Simulation summary

* ZrV3O8 (space group P-4m2, no. 115): PET-OMat-S (machine-learned potential) (remark: without LO-TO splitting) highest optical phonon frequency at Γ 644 1/cm
* In2Ga2SiO8 (space group C2/m, no. 12): SevenNet-0 (machine-learned potential) (remark: without LO-TO splitting) highest optical phonon frequency at Γ 838 1/cm
* NiBi2SnO6 (space group R3, no. 146): MACE-MPA-0 (machine-learned potential) (remark: without LO-TO splitting) highest optical phonon frequency at Γ 601 1/cm
* lead selenide, isolated sheet: optB88-vdW (remark: without LO-TO splitting) highest optical phonon frequency at Γ 187 1/cm
* CuAu-ordered Ga2AsSb (space group P-4m2), -2.4% biaxial strain in the (001) plane: r2SCAN (remark: without LO-TO splitting) highest optical phonon frequency at Γ 254 1/cm
* HZO (space group I41/a, no. 88), +1.5% biaxial strain parallel to (001): PBEsol (remark: without LO-TO splitting) highest optical phonon frequency at Γ 675 1/cm
* Cr4GaSiC2 (space group P-6m2, no. 187): PET-OMat-S (machine-learned potential) (remark: without LO-TO splitting) highest optical phonon frequency at Γ 655 1/cm
* L10 PdZn (space group P4/mmm): PBEsol (remark: without LO-TO splitting) highest optical phonon frequency at Γ 215 1/cm